According to r2SCAN+rVV10, the band of the rock of CH3 bonded to Si (4 modes per cell) at the reacting site after the step O-H* + SiMe2(NMe2)2 → O-SiMe2(NMe2)* + HNMe2 on hydroxylated α-Al2O3(0001), with 15.3 bridging OH per nm² (1.4 nm² cell) (remark: the product may have lower forms) has a relative contribution of the named vibration to the band of 61 %. At the r2SCAN+rVV10 level, the band of the twist of CH2 bonded to C and Mo (mixed with the rock of CH3 bonded to C; one mode per cell) at the reacting site after the step O-MoCl4* + AlEt3 → O-MoEtCl3* + AlEt2Cl (earlier: MoCl5 binds at O-H and loses Cl as HCl) on α-cristobalite SiO2(101) with 4.9 single silanols per nm² (1.6 nm² cell) (remark: the product may have lower forms) shows a relative contribution of the named vibration to the band of 56 %.